Computed values

PBEsol ΔSCF on r²SCAN+rVV10 geometries run on bare, distorted (100) surface of cubic TaN, surface Ta atom (bonded to 5 N, and to O of the adsorbate; 0.1 Å below the adsorbate-free surface's top heavy atom; one of 4 alike) beside intact adsorbed RuO4, coverage = 0.65/nm2 (remark: its lab check passed, but had no case like this; the thin slab distorts; the surface is metastable, as it has a lower form; partly dissociated, with a bond stretched by over 18%; may be in another magnetic state; the slab is probably too thin, so it may be 0.4 eV off; its calibration, in a metal, may not carry over; a bond of the surface opens) finished: core-level Ta 4f7/2 binding energy (from the Fermi level, calibrated to one measured line) = 24.19 eV
HSE06 ΔSCF on r²SCAN+rVV10 geometries run on bare (110) face of GaAs, Ta atom (bonded to 5 N, and to As of the surface) of intact adsorbed Ta(NMe2)5, coverage = 0.74/nm2 (remark: its lab check passed, but had no case like this; its calibration, in a metal, may not carry over; less sure for a transition metal in a compound) finished: core-level Ta 4f7/2 binding energy (from the vacuum level of the adsorbate-free surface, calibrated to one measured line) = 29.61 eV